formula	case	method	remark	NQCC C_Q for ¹⁷O [MHz]	asymmetry parameter η of the electric field gradient tensor
underdense amorphous InGaZnO4 of density 4.75 g/cm³	O atom (bonded to 2 In, 1 Ga and 1 Zn; 3.28 Å from the defect) at an O vacancy holding one H (charge -1; as H on metal; the missing O was bonded to 1 In and 3 Zn; nearest metals Zn at 1.7 Å, In at 2.0 Å, Zn at 2.3 Å, Zn at 3.1 Å and Zn at 3.2 Å)	DFT-r2SCAN	such values missed their lab check; a learned potential made the glass; it may ionize in a larger cell; metals trap two of the electrons, and in HSE06 such forms are almost never as stable as charge +1	-2.81	0.69